titanium disulphide (TiS2) (P-3m1) by DFT-PBE -> mean Fermi velocity ⟨v_F⟩ 3.411 10⁵ m/s
LuGa3 (Pm-3m) by DFT-PBEsol -> mean Fermi velocity ⟨v_F⟩ 7.909 10⁵ m/s
Al3Co (Pm-3m) by DFT-PBE (remark: doubtful) -> mean Fermi velocity ⟨v_F⟩ 5.446 10⁵ m/s
L12 Pd3Co by DFT-PBE (remark: doubtful) -> mean Fermi velocity ⟨v_F⟩ 2.185 10⁵ m/s
Pd3Gd (Pm-3m) by DFT-PBEsol -> mean Fermi velocity ⟨v_F⟩ 4.672 10⁵ m/s, maximum local spin moment 6.805 μ_B
L12 Ni3Pt by DFT-PBEsol (remark: doubtful) -> mean Fermi velocity ⟨v_F⟩ 2.255 10⁵ m/s
AgAl (R-3m) by PW91 (remark: doubtful) -> mean Fermi velocity ⟨v_F⟩ 8.612 10⁵ m/s
AlLiPI (R3m) by DFT (LDA) -> mean Fermi velocity ⟨v_F⟩ 2.813 10⁵ m/s
MgLu (P-6m2) by DFT-PBEsol -> mean Fermi velocity ⟨v_F⟩ 3.333 10⁵ m/s
indium monobismuthide (InBi) (P4/nmm) by DFT-PBEsol (remark: doubtful) -> mean Fermi velocity ⟨v_F⟩ 6.642 10⁵ m/s
L11 CuNi by DFT-PBEsol -> mean Fermi velocity ⟨v_F⟩ 3.496 10⁵ m/s
ordered Ta0.5Nb0.5Tc (Fm-3m) by DFT-PBEsol -> mean Fermi velocity ⟨v_F⟩ 5.163 10⁵ m/s
strontium monosilicide (SrSi) (Cmcm) by PBE+D4 (remark: doubtful) -> mean Fermi velocity ⟨v_F⟩ 3.501 10⁵ m/s
MnFe (Pm-3m) by DFT-r2SCAN -> mean Fermi velocity ⟨v_F⟩ 3.037 10⁵ m/s, spin polarisation of the electronic states near the Fermi level -80.13 %, maximum local spin moment 3.469 μ_B
NbTaC (P3m1) by DFT-PBE (remark: doubtful) -> mean Fermi velocity ⟨v_F⟩ 3.245 10⁵ m/s
B1 cadmium(II) selenide by DFT-PBE -> mean Fermi velocity ⟨v_F⟩ 4.086 10⁵ m/s
TaTiSi2 (Cmmm) by WC (remark: doubtful) -> mean Fermi velocity ⟨v_F⟩ 4.428 10⁵ m/s
RuMoV2 (Fm-3m) by DFT-PBEsol (remark: doubtful) -> mean Fermi velocity ⟨v_F⟩ 3.110 10⁵ m/s
beta1-trinickel silicide by DFT-PBEsol -> mean Fermi velocity ⟨v_F⟩ 1.638 10⁵ m/s
beta-ZrSi (Cmcm) by DFT-PBE (remark: doubtful) -> mean Fermi velocity ⟨v_F⟩ 4.863 10⁵ m/s
LuIn3 (Pm-3m) by PBE+D3 (remark: doubtful) -> mean Fermi velocity ⟨v_F⟩ 7.129 10⁵ m/s
SnBa (Cmcm) by WC (remark: doubtful) -> mean Fermi velocity ⟨v_F⟩ 3.178 10⁵ m/s
L12 Au3Ni (Pm-3m) by DFT-PBE -> mean Fermi velocity ⟨v_F⟩ 4.791 10⁵ m/s